Simulation summary

K₂HfH₄F₂ in Amm2 was studied in r²SCAN (remark: doubtful: two programs disagree under PBEsol), where its mean F NN distance equals 2.105 Å.